Computed values

[DFT-r2SCAN] N₃VZn₂ [Cmc2₁, #36]: volumetric mass density = 5.40 g/cc, E_compound − E_competing phases = -125 meV per atom, cohesive energy = 4.26 eV atom⁻¹
[DFT-PBEsol] CeRu₄Sb₁₂ [Im-3, #204]: volumetric mass density = 8.42 g/cc
[BEEF-vdW] Ga₂Zr [I4₁/amd, #141]: volumetric mass density = 7.01 g/cc, E_compound − E_competing phases = -6 meV per atom, total DOS at the Fermi energy = 0.38 per eV per atom
[r2SCAN+rVV10] Pd₂Sb₃Se [P-3m1, #164]: volumetric mass density = 8.12 g/cc, E_compound − E_competing phases = 135 meV per atom, cohesive energy = 3.60 eV atom⁻¹, total DOS at the Fermi energy = 0.36 per eV per atom
[DFT-r2SCAN] Mg₂O₃Zn [P-3m1, #164]: volumetric mass density = 4.75 g/cc, E_compound − E_competing phases = 34 meV per atom, cohesive energy = 4.73 eV atom⁻¹
[DFT-r2SCAN] Co₄Y₃ [Immm, #71]: volumetric mass density = 6.16 g/cc, E_compound − E_competing phases = 23 meV per atom, cohesive energy = 4.56 eV atom⁻¹, total DOS at the Fermi energy = 0.24 per eV per atom
[r2SCAN+rVV10] AgCdCuSe₄Si [I-4, #82]: volumetric mass density = 5.52 g/cc, E_compound − E_competing phases = 18 meV per atom, cohesive energy = 3.45 eV atom⁻¹
[r2SCAN+rVV10] As₂Ge₅Te₈ [P-3m1, #164]: volumetric mass density = 6.30 g/cc, E_compound − E_competing phases = 36 meV per atom, cohesive energy = 3.09 eV atom⁻¹ [measured: density 6.2 g/cm³ (trigonal, direct measurement)]
[DFT-r2SCAN] V36CrRh17C18 [P-6m2]: volumetric mass density = 7.81 g/cc, E_compound − E_competing phases = 23 meV per atom, cohesive energy = 6.11 eV atom⁻¹, total DOS at the Fermi energy = 0.72 per eV per atom
[r2SCAN+rVV10] Se₄V₂Zr [Cm, #8]: volumetric mass density = 5.81 g/cc, E_compound − E_competing phases = -5 meV per atom, cohesive energy = 5.09 eV atom⁻¹
[DFT-r2SCAN] As₂Ni₆Sb₄Sr₃ [Immm, #71]: volumetric mass density = 6.93 g/cc, E_compound − E_competing phases = 25 meV per atom, cohesive energy = 3.90 eV atom⁻¹, total DOS at the Fermi energy = 0.51 per eV per atom
[r2SCAN+D4] AsTe2 [C2/m]: volumetric mass density = 6.14 g/cc, E_compound − E_competing phases = 60 meV per atom, total DOS at the Fermi energy = 0.37 per eV per atom
[DFT-r2SCAN] N₈ReTi₁₅ [Imm2, #44]: volumetric mass density = 5.77 g/cc, E_compound − E_competing phases = 87 meV per atom, cohesive energy = 6.22 eV atom⁻¹, total DOS at the Fermi energy = 0.49 per eV per atom
[r2SCAN+rVV10] CdS2O6F2 [P-3]: volumetric mass density = 3.29 g/cc, E_compound − E_competing phases = -35 meV per atom, cohesive energy = 4.05 eV atom⁻¹
[DFT-r2SCAN] VNiGe [Pnma]: volumetric mass density = 7.66 g/cc, E_compound − E_competing phases = -56 meV per atom, cohesive energy = 4.80 eV atom⁻¹, total DOS at the Fermi energy = 0.15 per eV per atom
[DFT (LDA)] Hf₅N₆Sc [C2/m, #12]: volumetric mass density = 12.76 g/cc, E_compound − E_competing phases = 2 meV per atom, total DOS at the Fermi energy = 0.28 per eV per atom